Simulation summary

* Sc2Cd2CP2 (P-6m2): PET-OMAD-S (machine-learned potential) bulk modulus 92 GPa
* Cu (I4/mmm): r²SCAN (remark: doubtful: the cell is unstable against strain in DFT) elastic constant C11 152.7 GPa, elastic constant C12 171.1 GPa, elastic constant C13 160.3 GPa, elastic constant C33 170.3 GPa, elastic constant C44 105.7 GPa
* cubic spinel Ga₂O₄Zn: PBE+D3(BJ) (remark: doubtful: it includes the strain energy of another functional's geometry) energy of formation -1.82 eV/atom
* tetragonal BaTiO3 (P4mm), +3% biaxial strain in the (110) plane: GGA-PBE theoretical smallest direct gap 2.155 eV; vs observed: unstrained BaTiO3 (tetragonal, P4mm): smallest direct gap 3.05 eV (single crystal, 298 K, from k^2 extrapolation, optical absorption edge)